monoclinic ordered Sc₀.₈Al₀.₂N [C2/m], (010)-plane biaxial strain: +1.5% | PET-OMAD-S (machine-learned potential) | volume: 10.9 Å³ per atom
monoclinic Fe₄PtNi₃ [C2/m], (001)-plane biaxial strain: +1% | EAM (force field) | volume: 11.6 Å³ per atom